{"formula": "antiferroelectric lead zirconate", "case": "substitutional magnesium impurity at the lead site, on the 4g site with 4 O neighbours at a mean 2.50 Å", "xc": "r2SCAN with HSE06 band edges", "remark": "may be too deep; such peaks were too low in GaN", "vertical emission energy for radiative hole capture by the -2 state [eV]": 2.49}
{"formula": "amorphous Si₃N₄ surface with 4.3 NH₂ nm⁻² and 4.3 NH nm⁻²", "case": "tricarbonyl(trimethylenemethane)ruthenium adsorbed on a full inhibitor layer of 2,2,6,6-tetramethyl-3,5-heptanedione (enol) (bound by Hthd + NH2* → C11H19O2* + NH3; 1.7 per nm²), 1.16 nm² cell", "xc": "transition-state theory on HSE06-D3(BJ)//r2SCAN+rVV10", "remark": "not checked against measurements; one patch of a glass that a learned potential made; the slab has a lower form; with estimated vibrations", "log10(k_des/s⁻¹) for molecular desorption at 150 °C": 12.8}
{"formula": "SO2 adsorbed on hydroxylated monoclinic ZrO2(-111), with 4.5 bridging OH per nm²", "case": "coverage 0.75 per nm², intact", "xc": "RPBE-D3//r2SCAN+rVV10", "remark": "not checked against measurements; a bond of the surface opens", "adsorption energy, defined as E(adsorbate/surface) − E(surface) − E(free adsorbate) [eV]": -0.95}
{"formula": "clean silicon (001) 2×1 surface with SB steps of the rebonded type", "case": "reaction AsH3(g) → AsH2* + H* (dissociative adsorption) at two neighbouring rebonded atoms at a step's foot (bare Si and bare Si), 4.73 nm² cell", "xc": "HSE06-D3(BJ)//r2SCAN+rVV10", "remark": "not checked against measurements; a structure isn't fully relaxed; the steps were kept buckled, though a level form with spins is lower in some methods", "ΔE_rxn from the separated reactants to the product [eV]": -2.74}
{"formula": "hexagonal tantalum disilicide (TaSi₂)", "sg": "P6₂22", "case": "vacancy-mediated nickel diffusion, on Si's site, paired with a vacancy of Si, rich limits set by the pure elements or spontaneous vacancies, ignoring other compounds", "xc": "PBEsol on r2SCAN geometries", "remark": "the same calculation in r2SCAN missed its lab check; diffusion in real samples may be far faster", "activation energy of diffusion with equilibrium vacancies, Ta-rich [eV]": 2.67, "activation energy of diffusion with equilibrium vacancies, Si-rich [eV]": 3.55}
{"formula": "antipolar Pbca Hf₀.₅Zr₀.₅O₂ (100) slab in vacuum (2 cation layers)", "case": "indexed on a 10.0 × 5.2 × 5.1 Å cell, Hf and Zr in alternate planes, bare", "xc": "r2SCAN+rVV10", "remark": "not checked against measurements", "surface excess stress parallel to the cell edge of length 5.06 Å (positive values indicate tension) [N/m]": -3.77, "surface stress perpendicular to the 5.06 Å cell edge (tensile positive) [N/m]": -0.19, "unsigned shear surface stress along the cell's 5.06 Å side [N/m]": 0.00}
{"formula": "gaseous bis(acetylacetonato)platinum (Pt(acac)2)", "case": "C atom (bonded to H and 2 C; one of 2 alike), isolated molecule", "xc": "PBEsol ΔSCF on r2SCAN+rVV10 geometries", "remark": "its lab check passed, but lacked some of these elements", "C 1s CEBE (vs. vacuum, calibrated to one measured line) [eV]": 289.65, "C 1s core-level shift with respect to C bound to 4 H atoms in gaseous CH₄ [eV]": -1.19}
{"formula": "CH₃CCHC(C)O* dissociation to CH₃CCHCC* + O* at the (321) surface of molybdenum", "xc": "RPBE//rev-vdW-DF2", "remark": "not checked against measurements", "ΔE of reaction with adsorbates at infinite separation [eV]": -1.59}
{"formula": "non-crystalline SiO₂ with 4.1 surface OH groups per square nanometer", "case": "(cyclopentadienyl)tris(dimethylamido)hafnium adsorbed on a full inhibitor layer of (dimethylamino)trimethylsilane (bound by SiMe3(NMe2) + H* → SiC3H9* + C2H7N; 2.8 per nm²), less one molecule per cell,, 1.45 nm² cell", "xc": "r2SCAN+rVV10", "remark": "not checked against measurements; one patch of a glass that a learned potential made; the slab has a lower form", "molecular ΔE_ads (negative for binding) [eV]": -0.77}
{"formula": "gaseous (3-aminopropyl)triethoxysilane (APTES)", "case": "O atom (bonded to C and Si; one of 3 alike), isolated molecule", "xc": "r2SCAN ΔSCF on r2SCAN+rVV10 geometries", "O 1s CEBE (vs. vacuum, calibrated to one measured line) [eV]": 537.31, "O 1s core-level shift with respect to O bound to 2 H atoms in gaseous H₂O [eV]": -2.59, "O 1s BE shift, initial-state part (reference: O bonded to 2 H in gas-phase H₂O) [eV]": -0.62, "final-state contribution to the O 1s core-level shift relative to O bonded to 2 H in gas-phase H₂O [eV]": -1.97}
{"formula": "[Cd(C₂O₄)(H₂O)₄](aq)", "case": "octahedral, singlet, ligand bound by 2 carboxyl O; ligand, in any protonation state: oxalate", "xc": "ωB97M-V/SMD//B3LYP-D4 with no outer waters", "ligand carboxyl O–Cd Wiberg bond order": 0.12, "smallest Wiberg bond order among the Cd–OH2 bonds": 0.09, "max Wiberg BO for Cd–aqua bonds": 0.10}
{"formula": "gas-phase reaction Al(CH3CH2CH2CH2)(CH3)2 → Al(C2H4)(CH3)2 + C2H5", "xc": "a collision-limit estimate on ωB97M-V//PBE0-D3(BJ) with Lindemann falloff", "remark": "not checked against measurements", "log10 of the upper limit to the rate constant in s⁻¹ at 300 °C in 100 Pa of N₂": -8.4}